BiI<sub>3</sub>(01-12) with a GaSb(111)B overlayer, coincidence cell 2 by r2SCAN+rVV10 -> work of separation per unit area 0.509 J/m^2, shortest film–substrate distance 2.63 angstrom, interface dipole -0.410 eV